DFT results

compound, space group, method, remark, energy of mixing from CaO and CaS in the Fm-3m structure [meV/atom]
Ca₂SO, "P4/mmm, no. 123", PBEsol, doubtful: the cell and its end members may not have kept one structure, 276.4